Computed values

The (112̄0) face of CSbTi₂ (R3̄m, no. 166) (8.0 Å thin film) was studied in r2SCAN meta-GGA, where its mean NN distance equals 2.285 Å, its film thickness measured between the outermost atomic centers equals 7.177 Å and its minimum interatomic distance equals 2.025 Å.
Within PET-OMat-S (machine-learned potential), the (112̄0) face of Ag₃Co₃Cu (R3m, no. 160) (6.7 Å thin film) is found to have a surface energy per unit area of 1.16 J/m^2.
Within HSE06 hybrid DFT, ScAgAs2 (P4/nmm) (remark: doubtful: it includes the strain energy of another functional's geometry) is found to have a ΔHf of -0.71 eV/atom.
Within r2SCAN+rVV10, CoGaTi₂ (P4/mmm, no. 123) is found to have a mean atomic volume of 14.0 Å³ per atom.
A neutral Ca_{Ir} center in CaIr₄Zn₈ (I4/mmm, no. 139) (calculated in a cell of 26 atoms) was studied in DFT (PBEsol), where its N(E) within ~0.4 eV of EF equals 0.419 states/eV per atom.
Ag₂Ga₂MgY₂ (C2/m, no. 12) was studied in DFT (PBEsol), where its calculated band-gap energy equals 0.00 eV.
CdInNaS₄Zn (Cm, no. 8) was studied in vdW-DF-cx, where its ΔHf equals -0.84 eV/atom.
bromine monochloride (Cmcm, no. 63) was studied in vdW-DF, where its direction-averaged hole mass mh (harmonic mean) equals 2.074 m_e, its Hill-averaged shear modulus GH equals 4.04 GPa, its E_VRH equals 10.45 GPa and its Poisson's ratio (Hill) equals 0.292.
Within r2SCAN meta-GGA, a (101̄0)-oriented film of Ca₂In₆Mg (about 11 Å thick, orientation given in the ordered crystal's axes, with gallium in place of the outermost indium) is found to have an electron work function of 3.40 eV.
Within DFT (PBEsol), a sheet of ScI3 is found to have an ionization potential (IP) of 6.16 eV.
A neutral O vacancy (next to 1 Mo) in MoIn2SbO8 (Cmmm) (24-atom cell, from the pure elements) was studied in DFT (PBEsol) (remark: not the ground state; doubtful), where its defect formation enthalpy ΔHf equals 3.87 eV.
Ba₂HfO₆Sc (Fm3̄m, no. 225) was studied in r2SCAN meta-GGA, where its lattice constant a equals 8.358 Å.